| compound | case | method | ⟨d(Zr)⟩ in the domain interior [Å] | average zirconium bond length at the domain wall [Å] | mean Zr bond length at the transition state for domain-wall motion [Å] |
|---|---|---|---|---|---|
| 180° domain wall on (010) in polar orthorhombic (Pca21) ZrO2 | with the tetragonal pattern reversed and the polar layers in register, which is locally Pbca, strained across the polar axis by 0% along a and +3% along b | r2SCAN+rVV10 | 2.175 | 2.172 | 2.249 |